Computed values

r²SCAN run on NaO9Os3 [P-3m1, No. 164] finished: cell volume per atom = 12.3 Å³/atom
r2SCAN+rVV10 run on AsAu2K [I4_1/amd, No. 141] finished: magnetic moment = 0.00 μB/atom